Calculated properties

Q: What does PBE give for a neutral Co-on-Cu antisite (Co_Cu) in CoCuLi4O4 (space group P2/m) (supercell size: 40 atoms)?
A: The avg. 1NN radial relaxation around the defect (+ outward, − inward) is -0.092 Å and the maximum change in position of a host atom is 0.092 Å.

Q: What does r²SCAN+rVV10 give for the neutral Sb vacancy (V_Sb) (site 2 of 2) in GeSb2Te4 (space group R3m) (supercell size: 28 atoms)?
A: The avg. 1NN radial relaxation around the defect (+ outward, − inward) is -0.048 Å and the maximum change in position of a host atom is 0.428 Å.